Calculated properties

Formula  Symmetry  Case  Theory  Result
YFe  P63/mmc  -  GGA-PBEsol  density of states N(E) averaged over approximately EF ± 0.2 eV 1.074 states/eV per atom; average electron speed at the Fermi level 2.840 10⁵ m/s
Zr2MoSiC4  P3m1, #156  -  PBEsol+SOC  density of states N(E) averaged over approximately EF ± 0.2 eV 0.397 states/eV per atom
TaMo  C2/m, #12  -  r²SCAN  density of states N(E) averaged over approximately EF ± 0.2 eV 0.601 states/eV per atom; VRH shear modulus G 93.55 GPa; E_Hill 248.0 GPa; polycrystalline Poisson's ratio ν (Hill average) 0.326; longitudinal sound speed in the polycrystalline material 5.126 km s⁻¹; vt (polycrystal) 2.607 km s⁻¹
Pt3S3TeSe2  Cm, #8  -1.6% (001) biaxial strain  r²SCAN  density of states N(E) averaged over approximately EF ± 0.2 eV 0.166 states/eV per atom
CoNiAl2  Pmma  -  MN15-L  density of states N(E) averaged over approximately EF ± 0.2 eV 0.515 states/eV per atom
AgCuSe6  C2/m, #12  +2% (100) biaxial strain, out-of-plane dimension fixed  rev-vdW-DF2  density of states N(E) averaged over approximately EF ± 0.2 eV 0.354 states/eV per atom; E(ε) − E(0) 3.563 meV atom⁻¹; direction-averaged in-plane stress σip (positive for tension) 1.172 GPa
SrMg2Li6  Immm, #71  -  HSE  density of states N(E) averaged over approximately EF ± 0.2 eV 0.500 states/eV per atom
HgO  R3m  on the lattice of CdO  revTPSS  density of states N(E) averaged over approximately EF ± 0.2 eV 0.098 states/eV per atom